First-principles data

Task: estimate the ωB97M-V/SMD//B3LYP-D4 result for the intermediate in the aqueous cleavage of the Sc-O bond of ScF2(H2O)-OSc(OH)2(H2O) (a cluster model of Sc2O3) by HF with H3O⁺ (3 further explicit waters, etchant at 1 mol/L, its parts already together, a path on which the metal first binds the new group; at this point: with the bond whole and a new group other than water on the metal).
Answer: WBI(Sc–O_leaving) 0.47, IAO charge on the central Sc atom 1.43 e and IAO-derived partial atomic charge on the O being displaced -0.81 e

Task: estimate the r²SCAN on r²SCAN+rVV10 geometries result for a C atom (bonded to 3 H and C) of intact adsorbed BuNH2 on amorphous Al2O3 with 7.2 OH per nm² (coverage 0.90 per nm²) (remark: one small patch, and a learned potential made the glass; the surface is metastable, as it has a lower form).
Answer: C Bader charge (ground state) 0.04 e, Bader atomic charge q(C) in the core-hole final state, hole charge counted -1.10 e and extra electrons in the adsorbate's Bader volumes with the core hole relative to the ground state (overestimate of charge transfer) 0.06

Q: What does r²SCAN give for the point defect Be(Ru) in Ru (remark: the same calculation in PBEsol missed its lab check)?
A: The P_min, lowest principal value of the elastic dipole tensor P_ij (P > 0 for expansion) is -6.6 eV, the median of the three elastic dipole tensor eigenvalues (positive when the crystal tends to expand) is -6.6 eV and the P_1 (elastic dipole principal values ordered P_1 ≥ P_2 ≥ P_3, positive for dilatation of the crystal) is -5.5 eV.

Q: What does r²SCAN give for a Ga atom (bonded to 4 O; to 5 O without the defect; 2.23 Å from the defect) at an O vacancy holding one H (charge +1; as H on metal; the missing O was bonded to 4 Ga; nearest metals Ga at 1.8 Å, Ga at 2.1 Å, Ga at 2.2 Å, Ga at 2.3 Å and Ga at 3.4 Å) in amorphous form of Ga₂O₃ (remark: such values missed their lab check; a learned potential made the glass)?
A: The ⁷¹Ga quadrupole coupling C_Q (eQV_zz/h) is -16.9 MHz and the EFG asymmetry parameter η is 0.58.

Q: What does r²SCAN give for nitrogen incorporated in place of oxygen in an amorphous Ga-Zn-O network (Ga-to-Zn ratio of 5 to 1) (at an O site originally bonded to Ga at 1.80 Å, Ga at 1.83 Å, Zn at 2.03 Å) (remark: a learned potential made the glass; not checked against measurements, and a related check on crystals missed; one site in one model)?
A: The (+1/−1) defect level above the top of the valence band is 1.01 eV.

Task: estimate the r²SCAN + T-matrix and Boltzmann transport result for the point defect N(Ge) in zinc-blende GeSi (ordered model, charge -1, N relaxed off the site, no free-carrier scattering, 1e20 defects/cm³) (remark: this method missed its lab check on dopants that give free carriers; the real, disordered material conducts heat much less well; its structure depends on the supercell's size).
Answer: lattice thermal conductivity κ_L at 300 K in the mass-only approximation for defect scattering 85.3 W m⁻¹ K⁻¹ and κ_lat at 300 K with the defect modeled as a pure force-constant perturbation 30.7 W m⁻¹ K⁻¹

Task: estimate the HSE06 on r²SCAN geometries result for an O atom (bonded to 2 In and 1 Ga; to 1 In, 1 Ga and 1 Zn without the defect; 1.53 Å from the defect) at interstitial H (charge -1; as a hydroxyl; nearest metals Zn at 2.4 Å, Ga at 2.5 Å, In at 2.7 Å, In at 2.7 Å and In at 2.7 Å) in amorphous In-Ga-Zn-O (In:Ga:Zn = 2:1:3) (remark: such values missed their lab check; a learned potential made the glass; metals trap two of the electrons, and in HSE06 such forms are almost never as stable as charge +1; includes a lasting rearrangement of the glass).
Answer: oxygen-17 quadrupolar coupling C_Q 4.02 MHz

Q: What does PBE0-D3(BJ)/SMD//B3LYP-D4 with no outer waters give for the aqueous conversion of [Fe(C6H6O7)(H2O)4]⁺ (octahedral, sextet, ligand bound by 1 alcohol O and 1 carboxyl O, protonated at carboxyl O ×2) to [Fe(C6H7O7)(OH)(H2O)4]⁺ (octahedral, sextet, ligand bound by 1 carboxyl O, protonated at alcohol O and carboxyl O ×2) (balanced by liquid water; ligand, in any protonation state: citrate) (remark: not checked against measurements)?
A: The standard Gibbs energy change (ΔG°, 25 °C) is 22.7 kJ/mol.